r2SCAN+rVV10 run on (001)-oriented Mo2IrNiGe2 surface in P-4m2, No. 115, slab thickness = 12.6 Å finished: surface energy = 1.7 J m⁻²
EAM (force field) run on (001)-oriented Ta3WMo8 surface in Immm, No. 71, slab thickness = 9.5 Å finished: surface energy = 2.3 J m⁻²
r2SCAN+rVV10 run on (010)-oriented K2VCl3F surface in Immm, No. 71, slab thickness = 7.3 Å (remark: not the ground state; doubtful: it includes the strain energy of another functional's geometry) finished: surface energy = 0.4 J m⁻²
DFT (r2SCAN) run on (11-20)-oriented ZrNiGe surface in P6_3mc, No. 186, slab thickness = 4.1 Å finished: surface energy = 2.0 J m⁻²
DFT-PBEsol run on Zr3Co2Ga4 in C2/m, (010) surface, 8.1 Å film finished: surface energy = 2.1 J m⁻²
DFT (r2SCAN) run on (10-10)-oriented Li4SrBi2 surface in R-3m, No. 166, slab thickness = 4.1 Å finished: surface energy = 0.7 J m⁻²
r2SCAN+SOC run on (11-20)-oriented PbSnSe2 surface in R-3m, No. 166, slab thickness = 10.6 Å (remark: doubtful: it includes the strain energy of another functional's geometry) finished: surface energy = 0.4 J m⁻²
r2SCAN+D4+SOC run on HgZnS2 in Pna21, (010) surface, 11.9 Å film (remark: doubtful: it includes the strain energy of another functional's geometry) finished: surface energy = 0.4 J m⁻²
r2SCAN+rVV10 run on (11-20)-oriented CsCoF3 surface in P6_3/mmc, No. 194, slab thickness = 9.3 Å (remark: doubtful: the reference from which the result counts may be unsound) finished: surface energy = 0.3 J m⁻²
DFT-PBEsol run on Hf5MnRh4 in P4/mmm, (110) surface, 6.8 Å film finished: surface energy = 2.0 J m⁻²
vdW-DF3-opt2 run on (001)-oriented Ca4Ir surface in I4_1/amd, No. 141, slab thickness = 6.1 Å (remark: doubtful: it includes the strain energy of another functional's geometry) finished: surface energy = 0.6 J m⁻²
r2SCAN+rVV10 run on (10-11)-oriented Mg2In3 surface in R-3m, No. 166, slab thickness = 11.5 Å finished: surface energy = 0.8 J m⁻²
PET-OMat-S (machine-learned potential) run on (110)-oriented NiBiO4 surface in I4_1md, No. 109, slab thickness = 9.5 Å finished: surface energy = 0.7 J m⁻²
DFT (r2SCAN) run on (11-20)-oriented Ni2SnSb surface in P-6m2, No. 187, slab thickness = 5.9 Å finished: surface energy = 1.2 J m⁻²
DFT (r2SCAN) run on Sc3As2S in Immm, (010) surface, 8.0 Å film finished: surface energy = 0.7 J m⁻²
DFT (LDA) run on (110)-oriented SnGe2Se2Te surface in Cmc2_1, No. 36, slab thickness = 11.4 Å (remark: doubtful: it includes the strain energy of another functional's geometry) finished: surface energy = 0.2 J m⁻²
DFT (LDA) run on (10-10)-oriented NiSn surface in P6_3/mmc, No. 194, slab thickness = 13.6 Å (remark: doubtful: it includes the strain energy of another functional's geometry) finished: surface energy = 1.4 J m⁻²
SG4 run on (110)-oriented pyrite-type lead(IV) oxide surface in Pa-3, No. 205, slab thickness = 5.7 Å (remark: doubtful: it includes the strain energy of another functional's geometry) finished: surface energy = 1.0 J m⁻²
DFT-PBEsol run on (11-20)-oriented YAuSi surface in P-6m2, No. 187, slab thickness = 6.4 Å finished: surface energy = 1.6 J m⁻²
DFT (r2SCAN) run on (100)-oriented V3C surface in Pmmn, No. 59, slab thickness = 8.3 Å finished: surface energy = 2.6 J m⁻²
mBEEF run on AgCu3 in Imma, (001) surface, 22.1 Å film (remark: doubtful: it includes the strain energy of another functional's geometry) finished: surface energy = 0.8 J m⁻²
DFT-PBEsol run on (110)-oriented PdNi3B2 surface in Fmm2, No. 42, slab thickness = 7.5 Å (remark: doubtful: the cells may differ in a second way, such as a distortion that only some of them made, so their differences needn't come from the stated change) finished: surface energy = 2.2 J m⁻²
DFT (LDA) run on (0001)-oriented PtCu3 surface in P6_3/mmc, No. 194, slab thickness = 10.6 Å (remark: doubtful: it includes the strain energy of another functional's geometry) finished: surface energy = 1.9 J m⁻²
hybrid DFT (HSE06) run on (001)-oriented Ta5W6Mo surface in Immm, No. 71, slab thickness = 20.3 Å (remark: doubtful: it includes the strain energy of another functional's geometry) finished: surface energy = 3.3 J m⁻²
hybrid DFT (HSE06) run on (100)-oriented Sn5Se5S surface in C2/m, No. 12, slab thickness = 12.2 Å (remark: doubtful: it includes the strain energy of another functional's geometry) finished: surface energy = 0.4 J m⁻²
vdW-DF-cx run on BaIrO5 in P-1, (001) surface, 13.2 Å film (remark: doubtful: it includes the strain energy of another functional's geometry) finished: surface energy = 0.7 J m⁻²
CHGNet 0.3.0 (machine-learned potential) run on (100)-oriented Zr3SiO surface in Cmcm, No. 63, slab thickness = 7.0 Å finished: surface energy = 1.1 J m⁻²
EAM (force field) run on TaW5 in C2/m, (110) surface, 9.0 Å film finished: surface energy = 2.9 J m⁻²
DFT (r2SCAN) run on (001)-oriented MgYSc surface in P4/nmm, No. 129, slab thickness = 13.8 Å finished: surface energy = 1.3 J m⁻²
DFT-PBEsol run on (101)-oriented HgGa2Po4 surface in I-42m, No. 121, slab thickness = 16.5 Å finished: surface energy = 0.3 J m⁻²
PET-OMAD-S (machine-learned potential) run on ZrTi2WN2 in Amm2, (010) surface, 3.5 Å film finished: surface energy = 2.2 J m⁻²
r2SCAN+D3(BJ) run on (110)-oriented Al2CS surface in I-42d, No. 122, slab thickness = 8.9 Å (remark: doubtful: it includes the strain energy of another functional's geometry) finished: surface energy = 1.8 J m⁻²